Computed values

ordered In0.5Ga0.5As, recoiling As atom, zinc blende with CuAu ordering, recoil atom bonded to 2 Ga and 2 In, 144-atom cell, T = 0 K, recoil about 3° off [1-11], 5° away from the closest nearest-neighbour bond direction, passing 0.2 Å from the Ga atom 2.5 Å ahead, one MD trajectory, recoil energy 9.95 eV; r2SCAN molecular dynamics; elapsed time t at peak PE 234.6 fs; PKA displacement at the potential energy maximum 0.29 Å; shortest As-As interatomic distance in the supercell during the trajectory 3.13 Å; d_min(As–Ga) reached in the cell 1.78 Å; d_min(As–In) reached in the cell 2.25 Å; shortest Ga-Ga interatomic distance in the supercell during the trajectory 2.60 Å